First-principles data

crystal; symmetry; case; functional; remark; axial ⁹¹Zr hyperfine coupling b (A∥ = a + 2b) [MHz]
monoclinic ZrO2; P21/c; Al on Zr's site next to interstitial F, charge -1, spin 1/2, about C1 symmetry, nucleus: Zr with 8 O at 2.05 to 2.36 Å, 2.23 Å from the atom with the most spin; DD-PBE0 on HSE06 geometries; "this charge is never the stable one; the isotropic part lacks core polarization"; 0.39